Simulation summary

Q: What does r2SCAN+U give for V14Fe5O32 (space group P1)?
A: The magnetisation is 0.21 T and the spin polarisation at Fermi level is -3 %.

Task: estimate the r2SCAN+U result for Zr2MnNaF11 (space group C2/m).
Answer: nearest neighbours (Zr–F) 1.96 Å, nearest neighbours (Mn–F) 2.11 Å and nearest neighbours (Na–F) 2.21 Å